Simulation summary

amorphous indium gallium zinc oxide with an atomic ratio of In:Ga:Zn = 2:1:3, Zn atom (neighbours O at 1.90, 1.92 and 1.97 Å; H at 1.76 Å; nearest metal Zn at 2.87 Å; 1.76 Å from the defect) at an O vacancy holding one H (charge +1; as H on metal; the missing O was bonded to 2 In and 2 Zn; nearest metals Zn at 1.8 Å, In at 2.0 Å, In at 2.5 Å, Zn at 2.7 Å and In at 3.5 Å); HSE06 ΔSCF on r²SCAN geometries (remark: not checked against measurements; a learned potential made the glass; without the cell's charged background, about 0.2 eV higher per unit of positive charge); Zn 2p core-level binding energy shift relative to the Zn average in the defect-free film: 0.36 eV
amorphous In-Zn oxide (In:Zn = 1:2), Zn atom (neighbours O at 1.94, 1.97 and 2.02 Å; H at 1.68 Å; nearest metal Zn at 2.94 Å; 1.68 Å from the defect) at an O vacancy holding one H (charge +1; as H on metal; the missing O was bonded to 2 In and 2 Zn; nearest metals Zn at 1.9 Å, In at 2.3 Å, Zn at 2.6 Å, In at 2.7 Å and Zn at 3.1 Å); LAK ΔSCF on r²SCAN geometries (remark: not checked against measurements; a learned potential made the glass; without the cell's charged background, about 0.2 eV higher per unit of positive charge); Zn 2p core-level binding energy shift relative to the Zn average in the defect-free film: 0.46 eV
amorphous HfO2 on amorphous InGaZn4O7, Zn atom (bonded to 4 O at 1.86 to 2.18 Å; 2.7 Å from the defect's centre; 2.6 Å into the amorphous InGaZn4O7 from the interface) at an O vacancy (charge +2; 2.7 Å into the amorphous InGaZn4O7 from the interface) in a stack; PBEsol ΔSCF on HSE06 geometries (remark: atoms' shifts narrowly missed their lab check; one small model of the interface; includes a wider rearrangement of the stack); Zn 2p binding energy shift relative to the average inside the defect-free amorphous InGaZn$_4$O$_7$: 0.34 eV; Zn 2p ΔBE (initial-state part, ref. mean BE inside a-InGaZn$_4$O$_7$ without the defect): 0.49 eV; screening contribution to the Zn 2p binding-energy shift with respect to the average inside the a-InGaZn$_4$O$_7$ without the defect: -0.15 eV
amorphous ternary oxide containing indium and zinc in a mole ratio of 1 to 5, metal with a share of the trapped electrons at an O vacancy holding one H (charge -1; with two electrons trapped on metals); r²SCAN ΔSCF (remark: not checked against measurements; a learned potential made the glass; without the cell's charged background, about 0.2 eV higher per unit of positive charge; most sites may ionize in a larger cell; some sites include a lasting rearrangement of the glass; most sites are probably less stable than at charge +1); avg. ΔBE(Zn 2p) (4 sites bonded to 2 O, vs. mean Zn BE of the defect-free film): 0.35 eV; mean core-level binding-energy shift ΔE$_B$ of Zn 2p (4 sites bonded to 2 O and 1 H, zero at the Zn average of the defect-free film): 0.54 eV; avg. ΔBE(Zn 2p) (13 sites bonded to 3 O, vs. mean Zn BE of the defect-free film): 0.00 eV
amorphous ternary oxide containing gallium and zinc in a mole ratio of 5 to 1, Zn atom (neighbours O at 1.90, 1.95 and 1.98 Å; nearest metal Ga at 3.02 Å; 2.55 Å from the defect) at interstitial H (charge +1; as a hydroxyl; nearest metals Ga at 2.3 Å, Ga at 2.5 Å, Zn at 2.6 Å, Ga at 2.6 Å and Zn at 3.1 Å); r²SCAN ΔSCF (remark: not checked against measurements; a learned potential made the glass; without the cell's charged background, about 0.2 eV higher per unit of positive charge); Zn 2p core-level binding energy shift relative to the Zn average in the defect-free film: 0.67 eV
amorphous In-Ga-Zn oxide (In:Ga:Zn = 1:1:4), Zn atom (with a share of the trapped electrons; neighbours O at 1.95, 2.00 and 2.09 Å; nearest metal Zn at 2.59 Å; 4.69 Å from the defect) at interstitial H (charge -1; as a hydroxyl; nearest metals Zn at 2.3 Å, Zn at 2.5 Å, Zn at 2.5 Å, Zn at 2.6 Å and Ga at 2.9 Å); HSE06 ΔSCF on r²SCAN geometries (remark: not checked against measurements; a learned potential made the glass; it may ionize in a larger cell; metals trap two of the electrons, and in HSE06 such forms are almost never as stable as charge +1; includes a lasting rearrangement of the glass; without the cell's charged background, about 0.2 eV higher per unit of positive charge); Zn 2p core-level binding energy shift relative to the Zn average in the defect-free film: -0.34 eV
amorphous indium gallium zinc oxide with an atomic ratio of In:Ga:Zn = 2:1:2, metal with a share of the trapped electrons at an O vacancy (charge 0); LAK ΔSCF on r²SCAN geometries (remark: not checked against measurements; a learned potential made the glass; some sites may ionize in a larger cell; some sites include a lasting rearrangement of the glass); Zn 2p BE shift vs. the defect-free film's Zn mean (average of 12 Zn sites): 0.05 eV; lowest Zn 2p chemical shift from the mean zinc binding energy in the defect-free film (12 sites where the atom is zinc): -0.36 eV; Zn 2p core-level binding energy shift relative to the Zn average in the defect-free film (maximum over 12 sites where the atom is Zn): 0.48 eV; 1σ spread of the Zn 2p core-level binding-energy shift over 12 sites where that atom is Zn: 0.26 eV
underdense amorphous InGaZnO$_4$ of density 5.24 g/cm³, Zn atom (with a share of the trapped electrons; neighbours O at 1.89 and 1.95 Å; nearest metal Zn at 2.56 Å; 1.77 Å from the defect) at an O vacancy with one H 3.7 Å away (charge -1; as H on metal; the missing O was bonded to 1 In and 2 Zn; the metals nearest to the vacant site are In at 1.7 Å, Zn at 1.8 Å, Zn at 1.9 Å, Zn at 2.5 Å and Zn at 3.2 Å); r²SCAN ΔSCF (remark: not checked against measurements; a learned potential made the glass; metals trap two of the electrons, and in HSE06 such forms are almost never as stable as charge +1; without the cell's charged background, about 0.2 eV higher per unit of positive charge); Zn 2p core-level binding energy shift relative to the Zn average in the defect-free film: 0.15 eV